α-cristobalite SiO$_{2}$(101) with 4.9 Q³ silanols/nm², surface O atom (bonded to Si, and to Ta of the adsorbate; 0.1 Å above the adsorbate-free surface's top heavy atom) beside the adsorbed product of the step O-H* + Ta(NMe2)5 → O-Ta(NMe2)4* + HNMe2, at a coverage of 0.61/nm² / r²SCAN on r²SCAN+rVV10 geometries (remark: the product may have lower forms) / ground-state q$_{Bader}$(O) -1.48 e / atoms-in-molecules (AIM) charge on O with the core vacancy present and its charge counted -0.85 e
first transition state in the aqueous cleavage of the P-O bond of PO(OH)2-OSi(OH)3 (a cluster model of phosphosilicate glass) by water (helped by H3PO4), 3 further explicit waters, etchant at 1 mol/L, associative path; at this point: P-O forms and 2 H transfers / ωB97M-V/SMD//B3LYP-D4 / WBI(P–O_leaving) 0.75 / IAO atomic charge at the P centre 2.23 e / IAO atomic charge on the departing O atom -0.97 e / P-O WBO (bond being formed) 0.54